Computed values

compound	symmetry	functional	remark	net magnetic moment [μB per atom]
tetragonal MnPt$_5$Ni$_6$	P4/mmm, No. 123	DFT-PBEsol	doubtful: two programs disagree under PBEsol	0.71